Computed values

formula & case & method & remark & result \\
\hline
Si(100)-(2×1), with one Cl on each dimer atom & etch step (*Si)2CCl2 + HCl(g) → (*Si)CHCl2 + *SiCl (HCl breaking the C-Si back bond; once the site has reacted with 1 Cl2; C in place of the reacting Si atom), 1.18 nm² cell & rev-vdW-DF2//r2SCAN+rVV10 & not checked against measurements; includes the strain of a crowded layer & adsorption energy before reaction (negative if bound) -0.15 eV; reaction energy (from the separated reactants to the product) -0.44 eV \\
α-cristobalite SiO2(101) with 4.9 single silanols per nm² & reaction O-Mo(NtBu)2(NMe2)* + H2O → O-Mo(NtBu)(NHtBu)(NMe2)(OH)* (addition across a double bond; following O-H* + Mo(NtBu)2(NMe2)2 → O-Mo(NtBu)2(NMe2)* + HNMe2; the grafted Mo is bonded to one O of the surface), 1.63 nm² cell & rev-vdW-DF2//r2SCAN+rVV10 & not checked against measurements & adsorption energy before reaction (negative if bound) -0.17 eV; reaction energy (from the separated reactants to the product) 0.07 eV; reaction energy (from the separated reactants to the product, at the best site found) -0.31 eV \\
clean Ge(001)-2×1, with its top layer of Si & reaction Ge2H6(g) → GeH3* + GeH3* (dissociative adsorption; the two halves go to facing atoms of two dimer rows) at whichever two nearby dimer atoms give the lowest path (bare Si and bare Si), 2.56 nm² cell & rev-vdW-DF2//r2SCAN+rVV10 & not checked against measurements & adsorption energy before reaction (negative if bound) -0.61 eV; reaction energy (from the separated reactants to the product, at the best site found) -2.27 eV \\
Ge(110) surface covered with adsorbed hydrogen & reaction Ge2H6(g) + H* → GeH3* + GeH4(g) (exchange with a surface group; the molecule's Ge atom gives one of its own H atoms to the leaving group, and takes the surface's) at a surface Ge atom, surface supercell of 1.36 nm² & ωB97M-V//r2SCAN+rVV10 & not checked against measurements & adsorption energy before reaction (negative if bound) -0.31 eV; reaction energy (from the separated reactants to the separated products) -0.25 eV; reaction energy (from the separated reactants to the adsorbed products, before desorption) -0.43 eV; desorption energy of the gaseous product 0.18 eV \\
β-Si3N4(10-10) with 4.5 NH2 and 4.5 NH per nm² & etch step (*N)3Si(NH2) + H2O(g) → (*N)3Si(OH) + NH3(g) (H2O replacing NH2), 1.32 nm² cell & HSE06-D3(BJ)//r2SCAN+rVV10 with a CCSD(T) cluster correction & not checked against measurements & adsorption energy before reaction (negative if bound) -0.55 eV; reaction energy (from the separated reactants to the separated products) -0.62 eV; reaction energy (from the separated reactants to the adsorbed products, before desorption) -1.02 eV; desorption energy of the gaseous product 0.40 eV \\